yttrium nickel gallium germanide (Y6NiGa3Ge2) [P21/m, No. 11], (001) face | RPBE (remark: on (001), next to Ni and Y) | barrier to splitting adsorbed N2 in RPBE 1.17 eV | energy of N2's fragments side by side in RPBE -2.82 eV